| formula | space group | case | functional | result |
|---|---|---|---|---|
| CuInGeS$_4$ | I$\bar{4}$, #82 | (100) facet | DFT (r2SCAN) | VBM depth below vacuum 6.05 eV |
| AgSc$_{16}$W$_{15}$N$_{48}$ | P1, #1 | - | DFT (r2SCAN) | volume 11.6 Å³ per atom |
| HfTi$_2$O$_6$ | P4$_2$/mnm, #136 | (110) facet | DFT (r2SCAN) | VBM depth below vacuum 7.67 eV |
| Cr$_2$B | I4/mcm, #140 | single zirconium impurity atom | DFT (r2SCAN) | ΔH$_{sol}$(Zr on Cr site) 1.64 eV; enthalpy of solution of Zr substituting for Cr at the solubility limit 3.13 eV; volume change per Zr atom substituting for Cr 10.8 Å3 |
| Bi$_2$InTe$_4$ | R$\bar{3}$m, #166 | - | r2SCAN+rVV10 | shear modulus of elasticity 14 GPa; Young's modulus (Y) 37 GPa |
| Zr$_2$NiCu | P2$_1$/m, #11 | (111) facet, NSP calculation | DFT (r2SCAN) | E$_{surf}$ 1.78 J/m² |
| AgBS$_2$ | I$\bar{4}$2d, #122 | $\mathrm{As_{S}}$ center | r2SCAN, against HSE06's band edges | acceptor energy level E$_A$ measured from the top of the valence band 1.42 eV; deepest defect energy level (above the VBM or below the CBM, whichever is closer) 1.42 eV |
| Ti$_4$BN$_2$ | C2/m, #12 | (31$\bar{1}$) facet, slab: large | RPBE | adsorption energy of atomic hydrogen at the GGA-RPBE level -0.895 eV |